DFT results

the gas-phase dissociative ionization e⁻ + α-terpinene → C10H15⁺ (SMILES C[C](C)C1=CC=C(C)CC1) + H + 2 e⁻, parent molecule: 1-isopropyl-4-methyl-1,3-cyclohexadiene
functional: B2GP-PLYP-D3(BJ)//ωB97X-D3(BJ)
remark: this method's mean absolute error is over its lab check's limit
Eth (thermochemical, 0 K): 9.22 eV

gas-phase dissociative ionization e⁻ + AuMe → Au + CH3⁺ + 2 e⁻
functional: B2GP-PLYP-D3(BJ)//ωB97X-D3(BJ)
remark: not checked against measurements
Eth (thermochemical, 0 K): 12.41 eV

gas-phase dissociative ionization e⁻ + SiH2F(NsBu2) → SiHF(NsBu2) + H⁺ + 2 e⁻
functional: r²SCAN-D4//ωB97X-D3(BJ)
remark: not checked against measurements
Eth (thermochemical, 0 K): 17.42 eV

the gas-phase dissociative electron attachment e⁻ + Nb(O)H2 → NbH2 + O⁻
functional: ωB97M-V//ωB97X-D3(BJ)
remark: not checked against measurements; unsure, as CCSD(T) disagrees
Eth (thermochemical, 0 K): 6.18 eV